Calculated properties

Ta2AlC [P63/mmc], B migration by the interstitial mechanism, at rest B takes a site of C and pushes that atom out, at the highest saddle for diffusion in three dimensions, B next to 2 C and 1 Ta by r2SCAN → energy ħω of the lower of the two B modes transverse to the diffusion path (frozen lattice) 95 meV, higher vibrational energy ħω of B perpendicular to the migration path (host atoms fixed) 107 meV
NbAl3 [I4/mmm, no. 139], diffusion of interstitial boron, at the highest-energy saddle point for 3D diffusion, B coordinated by 3 Al and 1 Nb by r2SCAN → energy ħω of the lower of the two B modes transverse to the diffusion path (frozen lattice) 56 meV, higher vibrational energy ħω of B perpendicular to the migration path (host atoms fixed) 112 meV